Compound & Symmetry & Case & Theory & Result \\
\hline
tetragonal ordered Hg0.5Zn0.5S & #122 & conduction-band electrons & r²SCAN + SOC & Seebeck coefficient at 300 K (doping 1e+18 per cm³) -226 μV/K; Seebeck coefficient at 300 K (doping 1e+19 per cm³) -79 μV/K; Seebeck coefficient at 300 K (doping 1e+20 per cm³) -24 μV/K \\
Na2NiH6 & Fm-3m & - & r2SCAN & static dielectric constant 6.8 \\